Computed values

crystal  symmetry  functional  remark  mixing enthalpy with respect to P4/mmm Mg₃Ir₂Ag and P4/mmm Cd₃Ir₂Ag [meV/atom]
Ag₂Cd₅Ir₄Mg  I4/mmm, #139  revTPSS  doubtful: it includes the strain energy of another functional's geometry  -8.878